Computed values

r2SCAN on r2SCAN+rVV10 geometries run on dried a-SiO2 with strained, exposed Si atoms and 1.4 free OH groups per nm², Xe atom (in FXe; bonded to F, and to O of the surface) of reacted XeF2 (split into FXe (on O) and F (on Si)), adsorbed at an areal density of 0.69/nm² (remark: one small patch, and a learned potential made the glass; the surface is metastable, as it has a lower form; other products may be lower) finished: Bader atomic charge q(Xe) in the electronic ground state = 1.14 e